First-principles data

| compound | case | functional | remark | ⁹¹Zr quadrupole coupling constant C_Q [MHz] | atomic spin population (Voronoi partitioning) [electrons] |
|---|---|---|---|---|---|
| monoclinic zirconia | substitutional S on the O site (S_O), charge +3, spin 1/2, on the O site with 3 Zr at a mean 2.09 Å, about C1 symmetry, nucleus: Zr with 7 O at 2.02 to 2.38 Å, 3.46 Å from the atom with the most spin | r²SCAN on HSE06 geometries | this charge is never the stable one | 35.3 | 0.008 |